First-principles data

[GW (G0W0@PBE)] ZrO2 in Pca21: theoretical band gap = 5.36 eV; vs experiment: ZrO2 (phase not stated): band gap = 5.8 eV (indirect)